MnZnTiO4 (Imma, #74), uniaxial strain ε = -1.5% along [001] / PBE / distance from O to its farthest first-shell neighbor 2.221 Å / avg. transverse strain ε_T 0.536 %